Calculated properties

We ran HSE06-D3(BJ)//r²SCAN+rVV10 with a ωB97M-V cluster correction on the etch step (*Si)SiHCl2 + H2O(g) → *SiH + SiHCl2(OH)(g) (H2O breaking the last Si-Si back bond) on hydrogen-terminated silicon (111) with one Si-H bond per top-layer atom (in-plane cell area of 1.15 nm²) (remark: not checked against measurements) and found that its adsorption energy of the pre-reaction complex (negative if exothermic) is -0.18 eV, its overall reaction energy (isolated reactants to isolated products) is -0.68 eV, its reaction energy from separated reactants to adsorbed products is -0.94 eV and its E_des of the gaseous product is 0.26 eV.
We ran ωB97M-V//r²SCAN+rVV10 on the reaction Al-O-H* + Hf(NMe2)4 → Al-O-Hf(NMe2)3* + HNMe2 (next cycle's ligand exchange; following O-H* + AlMe3 → O-AlMe2* + CH4 and then O-AlMe2* + H2O → O-AlMe(OH)* + CH4 and then O-AlMe(OH)* + H2O → O-Al(OH)2* + CH4; the grafted Al is bonded to one O and one OH of the surface) on α-cristobalite SiO₂(101) with 4.9 single Si-OH groups per nm² (surface supercell of 1.63 nm²) (remark: not checked against measurements) and found that its precursor-state adsorption energy before reaction (negative = bound) is -2.15 eV and its energy change from the separated reactants to the separated products, at the energetically preferred site found is -1.72 eV.